Q: What does PET-MAD-S 1.6 (machine-learned potential) give for CsPbCl₂I (space group No. 47)?
A: The lowest zone-centre optic mode frequency (negative when imaginary) is 11.03 1/cm.

Task: estimate the PET-OMat-S (machine-learned potential) result for FeCoNi₂ (space group No. 51).
Answer: lowest zone-centre optic mode frequency (negative when imaginary) 140.3 1/cm

Task: estimate the optB88-vdW result for WSSe (space group P-3m1) (+1.5% uniaxial strain along [11-20]).
Answer: lowest zone-centre optic mode frequency (negative when imaginary) 23.35 1/cm

Q: What does PET-OMat-S (machine-learned potential) give for Ti₄SiPd (space group No. 187)?
A: The lowest zone-centre optic mode frequency (negative when imaginary) is 63.11 1/cm.

Q: What does PET-OMAD-S+D3(BJ) (machine-learned potential) give for InGaS₂ (space group No. 186)?
A: The lowest zone-centre optic mode frequency (negative when imaginary) is 25.29 1/cm.

Task: estimate the r²SCAN result for BaCd₂Sb₂ (space group No. 164).
Answer: lowest zone-centre optic mode frequency (negative when imaginary) 41.62 1/cm

Task: estimate the MACE-MPA-0 (machine-learned potential) result for FeCoNi6 (space group P4/mmm).
Answer: lowest zone-centre optic mode frequency (negative when imaginary) 148.2 1/cm

Q: What does MACE-MPA-0 (machine-learned potential) give for VMoSe₂ (space group No. 164)?
A: The lowest zone-centre optic mode frequency (negative when imaginary) is 155.1 1/cm.

Task: estimate the MACE-MPA-0 (machine-learned potential) result for InSc3O6 (space group R-3).
Answer: lowest zone-centre optic mode frequency (negative when imaginary) 117.3 1/cm

Task: estimate the PBEsol result for TaSiGe₂ (space group No. 115).
Answer: lowest zone-centre optic mode frequency (negative when imaginary) -31.43 1/cm

Task: estimate the PET-OMat-S+D3(BJ) (machine-learned potential) result for ZnO (+1.5% strain along [112̄0], no Poisson relaxation).
Answer: lowest zone-centre optic mode frequency (negative when imaginary) 95.56 1/cm

Task: estimate the PET-OMat-S (machine-learned potential) result for TiAl₂ (space group No. 65) (+1.2% uniaxial strain parallel to [100]).
Answer: lowest zone-centre optic mode frequency (negative when imaginary) 208.6 1/cm

Task: estimate the PBE result for rock salt PbTe (ε_biax = -0.5% in the (110) plane).
Answer: lowest zone-centre optic mode frequency (negative when imaginary) 25.52 1/cm

Task: estimate the PET-MAD-S 1.6 (machine-learned potential) result for Sc2InAl2N5 (space group R-3m).
Answer: lowest zone-centre optic mode frequency (negative when imaginary) 106.1 1/cm

Q: What does PBE+D3 give for KNaAgI₃ (space group No. 25) (remark: doubtful)?
A: The lowest zone-centre optic mode frequency (negative when imaginary) is 15.67 1/cm.

Q: What does PBE give for BaSbCl (space group No. 9) (+1.5% uniaxial strain parallel to [010])?
A: The lowest zone-centre optic mode frequency (negative when imaginary) is 25.90 1/cm.